Simulation summary

Crystal  Symmetry  System  Functional  Remark  Substitution energy E_sub [eV]
vacancy-ordered double perovskite Cs2TeI6  -  substitutional antimony on the tellurium site, 1 in 4  optB88-vdW  -  -0.32
rhombohedral ordered Hf0.5Ti0.5C  #166  substitutional nitrogen on the carbon site, 1 in 14  MACE-MPA-0 (machine-learned potential)  -  -2.01
AlInGa2S6  R3  Ge substituting for Ga (site 1 of 2), 1 in 6  PET-OMat-S (machine-learned potential)  -  1.07
orthorhombic ordered In0.5Al0.5P0.5As0.5  #25  substitutional mercury on the aluminum site, 1 in 8  optB88-vdW  doubtful: it includes the strain energy of another functional's geometry  1.69
tetragonal Si8C5Ge3  #81  substitutional arsenic on the carbon site (site 4 of 4), 1 in 10  DFT-PBE  doubtful: it includes the strain energy of another functional's geometry  -0.62
tetragonal ordered Hf0.25Zr0.75SiS  #107  substitutional chlorine on the sulfur site (next to 5 Zr), 1 in 8  DFT-r2SCAN  -  0.83
PdTa2S3Se3  -  Bi substituting for Se (site 1 of 3) in a sheet, 1 in 9  DFT-PBE  -  1.39
W2Mo2S3Se5  P3m1  Bi substituting for W (next to 6 Se), 1 in 6  r²SCAN+rVV10  doubtful: it includes the strain energy of another functional's geometry  5.42
rhombohedral GaAlO3  #155  substitutional cerium on the aluminum site, 1 in 8  DFT-PBE  doubtful  1.53
rhombohedral LuSc3N4  #166  substitutional calcium on the scandium site (site 1 of 2), 1 in 12  DFT-PBEsol  -  3.43
Na2TaO3  C2/m  Pb substituting for Na (site 2 of 3), 1 in 12  DFT-r2SCAN  -  4.88
3C-SiC  F-43m  N substituting for C, 1 in 16  MACE-MPA-0+D3(BJ) (machine-learned potential)  -  -1.27
tetragonal γ-LiAlO2  -  substitutional tin on the aluminum site, 1 in 8  WC  doubtful: it includes the strain energy of another functional's geometry  5.95
monoclinic ordered Sn0.2Si0.3Ge0.5  #8  substitutional bismuth on the tin site (site 2 of 2), 1 in 6  MACE-MPA-0 (machine-learned potential)  -  0.57
monoclinic ordered NaAl0.5In0.5Si2O6  #5  substitutional lithium on the sodium site (site 2 of 2), 1 in 4  DFT-r2SCAN  doubtful: it includes the strain energy of another functional's geometry  -0.04
triclinic ordered Ga0.75Al0.25P0.5As0.5  #1  substitutional cadmium on the aluminum site, 1 in 4  MACE-MPA-0+D3(BJ) (machine-learned potential)  -  1.17